a free-standing (010) film of 2 cation layers cut from polar orthorhombic (Pca21) HfO2, polar axis c, with 2 H2O taken up on each face per 26 Å² cell | r2SCAN+rVV10 (remark: not checked against measurements) | average bond distance in metal layer 1 counting inward from the surface (mean of top and bottom) 2.121 angstrom
freestanding (011)-oriented ZrO$_2$ thin film 8 cation layers thick, cut from the ferroelectric orthorhombic Pca2_1 phase, polar axis c, with 1 × (O²⁻ added on the positive face and O²⁻ taken off on the negative face) per 38 Å² cell | r2SCAN+rVV10 (remark: not checked against measurements; it may have no barrier to the lower form; only metastable) | mean cation–anion bond length in cation layer 1 (numbered from the positively polarized face) 2.020 angstrom | mean cation–anion bond length in cation layer 2 (numbered from the positively polarized face) 2.129 angstrom | mean cation–anion bond length in cation layer 3 (numbered from the positively polarized face) 2.168 angstrom | mean cation–anion bond length in cation layer 4 (numbered from the positively polarized face) 2.169 angstrom | mean cation–anion bond length in cation layer 5 (numbered from the positively polarized face) 2.163 angstrom | mean cation–anion bond length in cation layer 6 (numbered from the positively polarized face) 2.142 angstrom
a free-standing (101) film of 5 cation layers cut from tetragonal (P42/nmc) Hf0.5Zr0.5O2, indexed on a 3.6 × 3.6 × 5.2 Å cell, Hf and Zr in alternate planes, with 1 × (3 O replaced by 2 N) on each face per 45 Å² cell | r2SCAN+rVV10 (remark: not checked against measurements; it may have no barrier to the lower form; only metastable) | average bond length in cation layer 1 from the surface with the higher vacuum level 2.140 angstrom | average bond length in cation layer 2 from the surface with the higher vacuum level 2.147 angstrom | average bond length in cation layer 3 from the surface with the higher vacuum level 2.145 angstrom | average bond length in cation layer 4 from the surface with the higher vacuum level 2.178 angstrom | average bond length in cation layer 5 from the surface with the higher vacuum level 2.118 angstrom